Calculated properties

[GGA-PBE] anatase-type tin dioxide: ΔE relative to Pa-3 = -43.75 meV per atom
[PBE+D3(BJ)] NiTe2 (P63/mmc) (remark: doubtful): ΔE relative to Pa-3 = 95.09 meV per atom
[WC] CuBr (copper(I) bromide) (P63mc) (remark: doubtful: it includes the strain energy of another functional's geometry): ΔE relative to Pa-3 = -29.48 meV per atom
[PW91] NiAs-type aluminum arsenide (P63/mmc) (remark: doubtful: it includes the strain energy of another functional's geometry): ΔE relative to Pa-3 = 115.8 meV per atom
[WC] pyrite-type HAlO2, started as P213 (remark: doubtful: it includes the strain energy of another functional's geometry): ΔE relative to Pa-3 = 0.08 meV per atom
[rSCAN] PtBi2 (P31m) (remark: doubtful: it includes the strain energy of another functional's geometry): ΔE relative to Pa-3 = 33.09 meV per atom
[r²SCAN] fluorite hafnia: ΔE relative to Pa-3 = -68.00 meV per atom
[DFT-LDA] pyrite copper disulfide, started as Pbca (remark: doubtful: it includes the strain energy of another functional's geometry): ΔE relative to Pa-3 = -1.28 meV per atom
[LAK] RuO2 (ruthenium(IV) oxide) (Fm-3m) (remark: doubtful: it includes the strain energy of another functional's geometry): ΔE relative to Pa-3 = 45.05 meV per atom